crystal	symmetry	method	result
WIrNi2Ge2	P4mm	PBEsol	DOS within ~0.2 eV of EF 0.729 states/eV per atom
Ta2Ag3	I4/mmm	PBEsol	B0 165 GPa